Simulation summary

amorphous InZnO_x (In/Zn = 1/3), Zn atom (bonded to 4 O; 2.83 Å from the defect) at an O vacancy (charge 0; the missing O was bonded to 2 In and 1 Zn; nearest metals In at 2.0 Å, In at 2.1 Å, Zn at 2.6 Å, Zn at 2.8 Å and Zn at 3.4 Å) by LAK on r²SCAN geometries (remark: such values missed their lab check; a learned potential made the glass; it may ionize in a larger cell) => C_Q(⁶⁷Zn) 45.5 MHz
amorphous In-Ga-Zn oxide (In:Ga:Zn = 2:1:3), Zn atom (neighbours O at 1.90, 1.92 and 1.97 Å; H at 1.76 Å; nearest metal Zn at 2.87 Å; 1.76 Å from the defect) at an O vacancy holding one H (charge +1; as H on metal; the missing O was bonded to 2 In and 2 Zn; nearest metals Zn at 1.8 Å, In at 2.0 Å, In at 2.5 Å, Zn at 2.7 Å and In at 3.5 Å) by HSE06 on r²SCAN geometries (remark: such values missed their lab check; a learned potential made the glass) => C_Q(⁶⁷Zn) -27.3 MHz, η_Q 0.74